First-principles data

## alpha-cristobalite SiO₂ (101) surface carrying 4.9 × 10¹⁴ single silanols/cm², band of the symmetric Mo-Cl stretch of Cl bonded to Mo (one mode per cell) at the reacting site after the step O-MoCl4* + N2H4 → O-MoCl3(NHNH2)* + HCl (earlier: MoCl5 binds at O-H and loses Cl as HCl), cell area 1.6 nm²
r2SCAN+rVV10 results
remark: such values missed their lab check in r2SCAN+rVV10; the product may have lower forms; less sure, as it couples to atoms that were held
vibrational frequency in the harmonic approximation: 378 cm-1
harmonic freq. (deuterated, H → D): 376 cm-1